PBEsol+SOC predicts that PdNO2F6 (Cmmm, orthorhombic) (1.5 GPa) has a density of states within about 0.2 eV of the Fermi energy of 0.603 states/eV per atom, a largest on-site spin moment of 0.347 μ_B and a maximum magnitude of the site-projected orbital moment of 0.088 μ_B.

TM predicts that CuPt2Hf (I4/mmm, tetragonal) has a density of states within about 0.2 eV of the Fermi energy of 0.364 states/eV per atom and an average band velocity magnitude at E_F of 5.920 10⁵ m/s.

optB86b-vdW predicts that MgRhCuZn (Pmmm) has a calculated bandgap energy of 0.0 eV.

rVV10 predicts that Zr3SSe5 (P3m1, trigonal) (2 GPa) has a V/N of 24 Å³ per atom.

OFR2 predicts that Ir2WNb (Pmmm, orthorhombic) has a V/N of 15 Å³ per atom.

r²SCAN gives ordered AgInSe1.5S0.5 (C2, monoclinic) a V/N of 27 Å³ per atom.

PET-OMat-S (machine-learned potential) gives Al6GaP4As3 (R3m, rhombohedral) a formation energy from the elements of -0.5 eV atom⁻¹.

r²SCAN gives VNbC2 (P-6m2) an intrinsic resistivity at 300 K of 26 uOhm cm.

PBEsol gives FrRb3I4 (Cmmm) (on the lattice of FrK3I4) (remark: without LO-TO splitting) a highest Γ-point phonon frequency of 95 cm-1.

HSE06 predicts that GaZnZrCa (F-43m, cubic) has a density of states within about 0.2 eV of the Fermi energy of 0.582 states/eV per atom and an average band velocity magnitude at E_F of 4.496 10⁵ m/s.

MACE-MPA-0 (machine-learned potential) predicts that MgCd2S3 (P3m1) (-3% biaxial strain in the (0001) plane) has a strain energy E_s of 13.08 meV per atom and a mean in-plane normal stress in the tension-positive convention of -2.839 GPa.

HSE06 gives Sn2Cd2ZnTe5 (R3m) a formation energy from the elements of -0.3 eV atom⁻¹.

r2SCAN0 gives SrKSb (P4/nmm, tetragonal) (using the KCaSb cell parameters) a lowest photon energy hν with α ≥ 10 μm⁻¹ of 3.471 eV, an optical reflectance for 589 nm light of 17.38 %, a 589 nm refractive index of 2.430, a 589 nm extinction coefficient of 0.000, a 193 nm refractive index of 1.168 and a 193 nm extinction coefficient of 1.678.

MS-B86bl predicts that SnGaCo (F-43m, cubic) has a density of states within about 0.2 eV of the Fermi energy of 0.645 states/eV per atom and an average band velocity magnitude at E_F of 6.206 10⁵ m/s.

PBEsol predicts that Co2YSiP (I4mm, tetragonal) has a magnetic moment per atom of 0.1 μ_B/atom.

MACE-MPA-0 (machine-learned potential) gives Cd4LaCa3Si4 (C2/m, monoclinic) (remark: doubtful: it relaxed to a cell whose proportions differ from the given one's by over 8%) a polycrystalline transverse sound velocity of 2.584 km s⁻¹ and a Debye temperature from elastic constants of 298.4 K.

r²SCAN predicts that PbSbO2Br (I4mm) (remark: without LO-TO splitting) has a highest Γ-point phonon frequency of 429 cm-1.

BEEF-vdW predicts that WZnN2 (P63mc, hexagonal) has a V/N of 11 Å³ per atom.

PET-OMAD-S (machine-learned potential) predicts that Sn6SiC (P3m1, trigonal) has a lowest Γ-point phonon frequency excluding acoustic modes (imaginary reported as negative) of 18.96 cm-1.

PBEsol predicts that InPbCsCl6 (P312, trigonal) has a shear modulus (VRH average) of 3.86 GPa, a Young's modulus E in the Hill approximation of 10.53 GPa, an elastic modulus C11 of 23.76 GPa, an elastic modulus C12 of 17.07 GPa and an elastic modulus C13 of 9.44 GPa.

PBEsol gives In2B2N2SbAs (Cm, monoclinic) an incompressibility of 107 GPa.

SevenNet-l3i5 (machine-learned potential) gives Al12Mn (Im-3, cubic) a V/N of 16 Å³ per atom.

PET-OMat-S (machine-learned potential) predicts that Al3CuRh2 (Cmmm, orthorhombic) (remark: without LO-TO splitting) has a highest Γ-point phonon frequency of 341 cm-1.

HSE06 predicts that Mn3Ga2Al (Cmmm) (+4.5% shear strain between [010] and [001]) has a magnetic moment per atom of 2.0 μ_B/atom.

mBJ gives chalcopyrite zinc germanium nitride a hole conductivity effective mass (directional harmonic mean) of 0.627 m_0.

PBEsol predicts that AuPd5Ta4 (Cmmm, orthorhombic) has a Debye temperature from elastic constants of 310.4 K.

PET-OMAD-S+D3(BJ) (machine-learned potential) predicts that 1T-hafnium diselenide (P-3m1, trigonal) (-0.8% uniaxial deformation along [11-20]) has a strain energy E_s of 0.450 meV per atom and an applied uniaxial stress (σ > 0 for tension) of -0.803 GPa.

LDA predicts that Zr2MgSi (P4/mmm, tetragonal) has a V/N of 18 Å³ per atom.

GFN1-xTB (tight binding) gives SnGeSi6 (P-42m) (-1.2% biaxial strain in the (001) plane) (remark: without LO-TO splitting) a highest Γ-point phonon frequency of 454 cm-1.

PBEsol predicts that In3V4 (P6/mmm, hexagonal) (remark: not the ground state; doubtful: the pseudopotential, basis or grid may have caused an error; without LO-TO splitting) has a highest Γ-point phonon frequency of 369 cm-1.

PET-OMAD-S (machine-learned potential) gives L12 SnPd3 (Pm-3m, cubic) (biaxially strained by -1.5% in the (111) plane) a strain energy E_s of 6.657 meV per atom and a mean in-plane normal stress in the tension-positive convention of -4.676 GPa.

LAK predicts that WVSi2 (P4mm) has a calculated bandgap energy of 0.0 eV.